Calculations on a surface Mo atom (bonded to 2 O and 10 Mo, and to S of the adsorbate; 1.1 Å below the adsorbate-free surface's top heavy atom) beside reacted MeSH (split into CH3S (on Mo) and H (on Mo)) on Mo(110) with one threefold-site O atom per two top-layer Mo atoms (2×1 periodicity) (coverage 0.89 × 10¹⁴ cm⁻²) with r2SCAN ΔSCF on r2SCAN+rVV10 geometries (remark: its lab check passed, but had no case like this; other products may be lower) yield a core-level Mo 3d5/2 binding energy (from the Fermi level, calibrated to one measured line) of 228.32 eV, a core-level Mo 3d5/2 binding-energy shift (relative to the substrate's own line) of 0.43 eV, an initial-state part of the Mo 3d5/2 shift (relative to the substrate's own line) of 0.51 eV and a final-state (screening) part of the Mo 3d5/2 shift (relative to the substrate's own line) of -0.08 eV.